| compound | symmetry | case | theory | atomic volume [Å³/atom] |
|---|---|---|---|---|
| NbMo3 | Cmmm | -1% uniaxial strain along [010] | PET-OMat-S (machine-learned potential) | 16 |
| Li2CoNiO4 | C2/m | - | MACE-MPA-0 (machine-learned potential) | 9 |
| RuCo4Cu | C2/m | +2.4% uniaxial strain along [100] | MACE-MPA-0 (machine-learned potential) | 12 |
| Cd5HgS6 | Cm | +0.5% biaxial strain in the (001) plane | Stillinger-Weber (force field) | 25 |